[BEEF-vdW on rescaled rev-vdW-DF2 geometries] Si-terminated C49-TiSi₂(021) surface with one Si atom 0.3 Å below it replaced by Mg, lattice parameters a < c < b (remark: the same calculation in rev-vdW-DF2 missed its lab check on pure metals; the real surface would probably be partly covered by its own adatoms): substitution energy (Mg taken from solid Mg, Si returned to solid Si) = 0.16 eV, segregation energy (from the like site 5.1 Å deep, negative if this site is favored) = -1.00 eV